Q: What does r2SCAN+rVV10 with HSE06 band edges give for Ni3Sn4(20-1)/YCuS2(001) (remark: this method failed a lab check: a barrier's change between two metals on one substrate)?
A: The Schottky barrier to the conduction band is 1.06 eV and the Schottky barrier to the valence band is 1.59 eV.